{"formula": "RuAl", "sg": "Pm-3m", "case": "randomly placed Ru atoms on Al sites, 6.1 per 100 lattice sites, or 12% of the Al sites, begun with parallel moments", "xc": "DFT (PBEsol)", "typical Al–Al NN distance [angstrom]": 2.94, "typical separation of Al from its nearest Ru neighbour [angstrom]": 2.56, "typical Ru–Ru NN distance [angstrom]": 2.61}
{"formula": "SiO2(101) (α-cristobalite, 4.9 single silanols/nm²)", "case": "band of the Mo-O stretch of O bonded to Mo (one mode per cell) at the reacting site before the step O-MoOCl3* + H2O → O-MoOCl2(OH)* + HCl (earlier: MoOCl4 binds at O-H and loses Cl as HCl), cell area 1.6 nm²", "xc": "DFT (PBEsol)", "remark": "such values missed their lab check in r2SCAN+rVV10", "wave number (harmonic) [1/cm]": 1038}
{"formula": "clean Al(111)", "case": "ordered monolayer of the sulfonic acid C18H38O3S (R-SO3H → RSO3* + ½ H2, R = octadecyl), packing density 3.63 molecules/nm², 1 per supercell", "xc": "rev-vdW-DF2", "remark": "not checked against measurements; a thicker slab binds a little more weakly", "monolayer formation energy per molecule from the uncoated substrate and the vapor (negative values favorable) [eV]": -3.62, "areal reaction energy ΔE/A (uncoated surface and gas as reference, ΔE < 0 favorable) [eV/nm²]": -13.1}
{"formula": "amorphous InGaZnO4 with a surface OH density of 6.9 nm⁻²", "case": "C atom (in C3H10NOSn; bonded to 3 H and N; one of 2 alike) of the adsorbed product of the step O-SnMe(NMe2)2* + H2O → O-SnMe(NMe2)(OH)* + HNMe2 (earlier: SnMe(NMe2)3 binds at O-H and loses NMe2 as HNMe2), surface coverage 0.86 nm⁻²", "xc": "r²SCAN+rVV10", "remark": "one small patch, and a learned potential made the glass; the surface is metastable, as it has a lower form; the product may have lower forms", "shortest C–H bond length [angstrom]": 1.09, "longest C–H bond length [angstrom]": 1.10, "bond distance R(C–N) [angstrom]": 1.48, "Δz above the uppermost heavy atom of the adsorbate-free surface [angstrom]": 1.1}
{"formula": "the aqueous equilibrium [Zr(C2H5NO2)(OH)2(H2O)4]²⁺ + C2H5NO2 ⇌ [Zr(C2H4NO2)(C2H5NO2)(OH)(H2O)3]²⁺ + 2 H2O", "case": "ligand, in any protonation state: glycinate", "xc": "ωB97M-V/C-PCM//B3LYP-D4 with no outer waters", "remark": "not checked against measurements, and ωB97M-V/SMD's mean absolute error on binding constants is 9.3 log units", "logarithm of the equilibrium constant (log_10 K) at 25 °C": 6.5}
{"formula": "clean CaO(100)", "case": "reaction Ca(tfac)* + Htfac(g) → Ca(tfac)2* + H* (on O) (tfac = trifluoroacetylacetonate) at a top Ca atom (originally bonded to 5 O), 1.37 nm² surface cell", "xc": "HSE06-D3(BJ)//r²SCAN+rVV10", "remark": "not checked against measurements", "reaction energy for uptake of the ligand [eV]": -2.60}
{"formula": "rhombohedral LaAlO3", "sg": "#167", "case": "W dopant on a La site (W(La))", "xc": "HSE06 hybrid DFT", "remark": "spin-orbit coupling matters here, and is left out; less sure for a partly filled d or f shell; r2SCAN misplaces the host's 4f levels; a charge may not be stable; the host's gap may be too narrow", "(-/2-) CTL above the VBM [eV]": 5.28, "(-/2-) CTL below the CBM [eV]": 0.20}
{"formula": "rutile TiO2 with 2 La for Ti and 2 interstitial Li in 8 formula units", "case": "lowest arrangement found, stress-free, space group P1, the ideal rutile cell's axes a ≤ b", "xc": "PBEsol on r²SCAN+rVV10 geometries", "remark": "not checked against measurements; the rutile cell is partly reconstructed", "average BEC of O along a [e]": -2.44, "avg. O Born effective charge (BEC, bb component) [e]": -2.36, "average dynamical effective charge of oxygen in the c direction [e]": -2.55, "average BEC of Li along a [e]": 1.07, "avg. Li Born effective charge (BEC, bb component) [e]": 1.07, "average dynamical effective charge of lithium in the c direction [e]": 1.14}
{"formula": "the reaction Zn(C2H5)2* → Zn(C2H5)* + C2H5* on Ir(111) precovered with 3.1 acac per nm²", "case": "1.61 nm² cell, acac: acetylacetonate", "xc": "rev-vdW-DF2", "remark": "this method missed its lab check on clean surfaces' barriers; it may split as it lands; the layer has a lower arrangement that the search missed; the layer rearranges into a higher form than its reference, and a lower one may exist; the search may have missed a lower arrangement of the layer; getting through the layer probably has a higher barrier", "activation energy from the adsorbed reactant [eV]": 0.51}
{"formula": "GaN", "sg": "#186", "case": "Be interstitial at a threading edge dislocation, Burgers vector 1/3⟨11-20⟩, line along [0001], glide plane (1-100), core structure: 5/7 ring, one defect per 10.4 Å of line", "xc": "r2SCAN meta-GGA", "remark": "this method missed its lab check in Si", "binding energy to the dislocation (positive = attractive) at a Fermi level 1.14 eV above the VBM [eV]": 4.04, "binding energy to the dislocation (positive = attractive) at a Fermi level 1.99 eV above the VBM [eV]": 5.74}
{"formula": "non-crystalline Ga-Zn oxide of metal composition Ga:Zn = 1:5", "case": "O atom (neighbours Zn at 1.93 Å (which has 4 O), Zn at 1.94 Å (4 O), Zn at 1.95 Å (4 O), Zn at 1.97 Å (4 O)), no defects, quench #7, broadening = 1 eV, energy calibrated to expt. ZnO peak", "xc": "r²SCAN with half a core hole", "remark": "such values missed their lab check; a learned potential made the glass", "oxygen K-edge XAS onset (0.25 Mb cross-section threshold) [eV]": 532.33, "O K-edge XAS centroid (528–548 eV) [eV]": 538.93, "O K-edge XAS peak position (1st of 2 peaks) [eV]": 537.1, "hν at the 2nd of 2 O K-edge absorption maxima [eV]": 539.2}
{"formula": "elementary step H2O* ⟶ OH* + H* on a Ru(0001) surface precovered with 2,4-dimethylpentadienyl (C7H11) at 1.3 nm⁻²", "case": "1.59 nm² cell, dmpd: 2,4-dimethylpentadienyl", "xc": "rev-vdW-DF2", "remark": "not checked against measurements", "reaction energy at infinite separation of the adsorbed species [eV]": -0.44}
{"formula": "elementary step NH3* + F* → NH2* + HF* on Co/Si-terminated CoSi2(110)", "xc": "RPBE//rev-vdW-DF2", "activation energy E_a (reference: reactants adsorbed separately) [eV]": 1.45}
{"formula": "amorphous HfO2 with a surface OH density of 6.7 nm⁻²", "case": "Si atom (bonded to 4 Br, and to 2 O of the surface) of intact adsorbed SiBr4, surface coverage 0.84 nm⁻²", "xc": "HSE06 ΔSCF on r²SCAN+rVV10 geometries", "remark": "not checked against measurements; one small patch, and a learned potential made the glass; at best metastable, as a reacted form is lower", "Si 2p3/2 chemical shift referenced to the silicon atom bonded to 4 Br in the free SiBr4 molecule [eV]": -2.15}
{"formula": "a shorted capacitor of wurtzite Al0.67Sc0.33N (0001) between Pt(111) electrodes", "case": "8 cation planes thick, ordered alloy with zigzag chains of the rarer cation, fcc Pt strained to fit the film, abrupt single-domain model, polarized from bottom to top, with one N vacancy in the outermost layer at the top interface, one per 55 Å², neutral cell, planes counted from the interface that the polarization points away from", "xc": "r²SCAN+rVV10", "remark": "not checked against measurements", "average cation Bader charge in cation layer 7 [e]": 2.23, "average cation Bader charge in cation layer 8 [e]": 2.13}
{"formula": "Bi2 cluster on Ag(111)", "case": "most favorable adsorption geometry found, cluster unreacted with the surface", "xc": "RPBE", "remark": "the same calculation in r2SCAN+rVV10 missed its lab check", "island binding energy per atom with respect to well-separated adatoms (> 0 if bound) [eV]": 0.22, "ΔE for detaching one adatom to infinite separation on the surface [eV]": 0.43, "per-atom atomisation energy of the adsorbed cluster into gas-phase atoms, leaving the clean slab [eV]": 2.08}
{"formula": "CdSe", "sg": "P63mc", "case": "wurtzite structure, in shear on (10-10) along [-12-10], other stresses relaxed", "xc": "DFT (PBEsol)", "remark": "not checked against measurements", "critical engineering shear strain at the stress peak [%]": 28}
{"formula": "ZrSi2", "sg": "Cmcm", "case": "Mo migration by the vacancy mechanism, on Zr's site, paired with a vacancy of Zr, axes c < a < b", "xc": "optB86b-vdW on r²SCAN geometries", "remark": "not checked against measurements", "solute–vacancy binding energy (positive = attractive) [eV]": 0.36}
{"formula": "SiH2I2/hexagonal La2O3(0001) (clean)", "case": "undissociated, 0.83 molecules/nm²", "xc": "r²SCAN+rVV10", "remark": "not checked against measurements; at best metastable, as a reacted form is lower in r2SCAN+rVV10", "electronic adsorption energy ΔE_ads, exothermic negative [eV]": -1.44}
{"formula": "O_i near the a-Al2O3/a-SiO2 interface", "case": "distance to interface 1 = 4.7 Å, in a-Al2O3, local coordination 2 Al + 1 O at q = +1, 3 Al at q = -2", "xc": "r2SCAN meta-GGA", "remark": "one site in one model; includes a wider rearrangement of the stack; not converged with the cell's size; its depth differs with its charge; the same calculation in HSE06 missed its lab check", "disproportionation energy U_eff for 2 D^q → D^(q+1) + D^(q−1), q = 0 [eV]": 1.86}
{"formula": "the aqueous cleavage of the Sc-O bond of Sc(OH)2(H2O)-OSi(OH)3 (a cluster model of a silicate of Sc) by H3PO4", "case": "3 further explicit waters, etchant at 1 mol/L, a path on which the metal first binds the new group", "xc": "r²SCAN-D4/SMD//B3LYP-D4", "remark": "this method missed its lab check; includes the metal's uptake of water; the metal may hold too few waters; forms with a further bridge, which can be much lower, were left out", "G(reactant complex) − G(separated reactants) at 25 °C [kJ/mol]": -92.3, "G_rel of the 1st TS (forming Sc–O bond, 25 °C, zero at separated reactants) [kJ/mol]": -70.1, "free-energy difference at 25 °C (first intermediate, with the bond intact and a non-water entering group attached to the metal, minus separated reactants) [kJ/mol]": -122.1, "relative free energy of the second transition structure (H transfer) at 25 °C, with the sum of the isolated reactants set to zero [kJ/mol]": -88.7, "relative free energy of the bond-intact second intermediate bearing a new non-aqua ligand on the metal (25 °C, sum of isolated reactants set to zero) [kJ/mol]": -89.0, "Gibbs energy ΔG of the Sc–O bond-breaking transition state TS3 at 25 °C referenced to infinitely separated reactants [kJ/mol]": -76.1}
{"formula": "hydroxylated rutile SnO2(110), with 4.7 terminal OH and 4.7 bridging OH per nm²", "case": "ordered monolayer of the silanetriol C18H40O3Si (O-H* + R-Si(OH)3 → O-Si(OH)2R* + H2O, R = octadecyl), packing density 3.11 molecules/nm², 2 per supercell", "xc": "BEEF-vdW on rev-vdW-DF2 geometries", "remark": "this kind of calculation missed its lab check; sensitive to the slab's thickness; such changes were mostly too negative; the silanes aren't cross-linked", "ΔWF upon coating (vacuum-level offset, band bending not included) [eV]": 0.33}
{"formula": "VCl4 + SiH2I2 → VCl3I + SiH2ClI (gas-phase ligand exchange)", "xc": "ωB97X-D3(BJ)", "molar activation entropy from infinitely separated reactants along the doublet reaction path at 1 bar and 298 K [J/(mol K)]": -171.4, "ΔZPE‡ (doublet, relative to separated reactants) [kJ/mol]": 2.8}
{"formula": "ordered Mg0.25Zn0.75Se", "sg": "#215", "case": "Sr dopant on a Mg site (Sr(Mg)), ordered alloy", "xc": "r2SCAN meta-GGA", "r_min(Sr–Se), charge state q = +1 [angstrom]": 2.88, "displacement of Sr from the lattice site in charge state +1 [angstrom]": 0.32, "r_min(Sr–Se), charge state q = 0 [angstrom]": 2.88, "displacement of Sr from the lattice site in charge state 0 [angstrom]": 0.04}
{"formula": "gas-phase oxidative addition TaHCp2 + Si2H6 → TaH(SiH3)2Cp2", "xc": "PBE0-D3(BJ) on a saddle from the learned potential OrbMol-v2", "remark": "not checked against measurements; DFT didn't confirm this saddle; strong spin-orbit coupling is left out", "transition-state electronic energy relative to the separated reactants, triplet path [kJ/mol]": 86.6}
{"formula": "MoOCl4(ads) → MoCl4(ads) + O(ads) on Mo(110) at a NH precoverage of 5.3 nm⁻²", "case": "surface cell area 1.12 nm²", "xc": "r²SCAN+rVV10//rev-vdW-DF2", "remark": "the same calculation in rev-vdW-DF2 missed its lab check on clean surfaces' barriers; the layer rearranges into a higher form than its reference, and a lower one may exist; any barrier to entering the layer is left out", "transition-state energy referenced to the vapour-phase reactant [eV]": -6.27}
{"formula": "amorphous Si40C44H60 (SiC:H, [H] = 42 at.%)", "case": "reaction Si-C + HBr → Si-Br + H-C of one molecule with one Si-C bond, at a representative 1.92 Å Si–C bond, with the attacked Si coordinated by 4 C, and the leaving C by 2 H and 2 Si at 103°, 109° and 120° to that bond", "xc": "r²SCAN+rVV10", "remark": "this method missed its lab check on reaction energies; the glass is a bond-switching model", "ΔE_rxn (vs. free molecule + empty glass, negative = favourable) [eV]": 2.25}
{"formula": "polar orthorhombic HfO2 with Ce substituting for 12.5% of the cations", "case": "(001) film, -2% epitaxial strain, one Hf28Ce4O64 SQS supercell", "xc": "r²SCAN+rVV10", "average Bader charge of Ce [e]": 2.41, "average Bader charge of Hf [e]": 2.72, "average Bader charge of O [e]": -1.34}
{"formula": "hydroxylated α-Al2O3(0001) surface with 15.3 bridging OH groups per nm²", "case": "C atom (in C4H10O2Si; bonded to 2 H, O and C; one of 2 alike) of the adsorbed product of the step O-H* + O-Si(OEt)3* → (O)2Si(OEt)2* + EtOH (earlier: Si(OEt)4 binds at O-H and loses OEt as EtOH), surface coverage 0.73 nm⁻²", "xc": "PBEsol ΔSCF on r²SCAN+rVV10 geometries", "remark": "not checked against measurements; the product may have lower forms", "C 1s BE shift vs. the C bonded to C, O and 2 H in tetraethoxysilane vapour [eV]": -0.90}
{"formula": "Si", "case": "defect pair of substitutional Pt and substitutional Sn (Pt(Si)–Sn(Si)), energetically preferred configuration in each charge state", "xc": "DD-r²SCAN", "remark": "the spin is unsure", "P_min (q = 0), lowest principal value of the elastic dipole tensor P_ij (P > 0 for expansion) [eV]": -0.9, "intermediate eigenvalue of the elastic dipole tensor in charge state 0 (positive for lattice expansion) [eV]": 1.1, "largest eigenvalue of the defect force-dipole tensor at charge 0 (positive when the defect expands the lattice) [eV]": 16.9}
{"formula": "In-Ga-Zn oxide (amorphous, 10:1:1 metal atomic ratio)", "case": "Zn atom (bonded to 3 O; to 4 O without the defect; 3.47 Å from the defect) at an O vacancy with one H 2.6 Å away (charge -1; as H on metal; the missing O was bonded to 3 In; the metals nearest to the vacant site are In at 1.9 Å, In at 2.2 Å, In at 2.3 Å, In at 2.9 Å and Zn at 3.2 Å)", "xc": "HSE06 on r²SCAN geometries", "remark": "such values missed their lab check; a learned potential made the glass; it may ionize in a larger cell; metals trap two of the electrons, and in HSE06 such forms are almost never as stable as charge +1", "⁶⁷Zn C_Q [MHz]": 50.7}
{"formula": "bare β-Ga2O3 (010) surface", "case": "surface Ga atom (bonded to 3 O, and to Cl of the adsorbate; 0.2 Å below the adsorbate-free surface's top heavy atom) beside reacted HCl (split into Cl (on Ga) and H (on O)), surface coverage 0.73 nm⁻²", "xc": "r²SCAN+rVV10", "remark": "the surface is metastable, as it has a lower form; other products may be lower", "shortest Ga–O bond length [angstrom]": 1.77, "longest Ga–O bond length [angstrom]": 1.96, "bond length between surface Ga and adsorbate Cl [angstrom]": 2.14}